| compound | case | functional | remark | result |
|---|---|---|---|---|
| O vacancy in amorphous In2O3 (in cells of 150 atoms) | 4 In in the first coordination shell of the O site, averaged over 7 sites | HSE06 | a learned potential made the glass; probably too shallow; leaves out levels buried in the valence band; some of its traps are shallow in r2SCAN, and may ionise in a larger cell | filled Kohn-Sham defect level relative to the conduction band minimum, charge 0 -0.69 eV |
| V_O filled by one H in amorphous In-Sn-O, In:Sn = 5:1 | site-averaged | HSE06 | a learned potential made the glass; not checked against measurements; leaves out levels buried in the valence band, so may be too shallow; some of its traps are shallow in r2SCAN, and may ionise in a larger cell | filled Kohn-Sham defect level relative to the conduction band minimum, charge -1 -0.53 eV |
| hydrogen interstitial (H_i) in amorphous In-Ta oxide with In:Ta = 5:1 | site-averaged | DD-PBE0 | a learned potential made the glass; not checked against measurements; leaves out levels buried in the valence band, so may be too shallow; some of its traps are shallow in r2SCAN, and may ionise in a larger cell | occupied Kohn–Sham defect level relative to the CBM, q = -1, hydroxyl beside two trapped electrons -1.58 eV |
| V_O filled by one H in amorphous In-W-O, In:W = 14:1 | site-averaged | HSE06 (relaxed in HSE06) | a learned potential made the glass; not checked against measurements; leaves out levels buried in the valence band, so may be too shallow; some of its traps are shallow in r2SCAN, and may ionise in a larger cell | filled Kohn-Sham defect level relative to the conduction band minimum, charge -1 -0.70 eV |
| hydrogen interstitial (H_i) in amorphous In-Ti oxide with In:Ti = 5:1 | site-averaged | HSE06 (relaxed in HSE06) | a learned potential made the glass; not checked against measurements; leaves out levels buried in the valence band, so may be too shallow; some of its traps are shallow in r2SCAN, and may ionise in a larger cell | occupied Kohn–Sham defect level relative to the CBM, q = -1, hydroxyl beside two trapped electrons -1.12 eV |
| an O vacancy in amorphous Sn-Zn oxide (Sn:Zn = 2:1) | mean over 3 sites with 3 Sn around the O site | HSE06 | a learned potential made the glass; probably too shallow; leaves out levels buried in the valence band; some of its traps are shallow in r2SCAN, and may ionise in a larger cell | filled Kohn-Sham defect level relative to the conduction band minimum, charge 0 -1.09 eV |
| V_O filled by one H in amorphous In-Sb-O, In:Sb = 5:1 | site-averaged | HSE06 (relaxed in HSE06) | a learned potential made the glass; not checked against measurements; leaves out levels buried in the valence band, so may be too shallow; some of its traps are shallow in r2SCAN, and may ionise in a larger cell | filled Kohn-Sham defect level relative to the conduction band minimum, charge -1 -0.96 eV |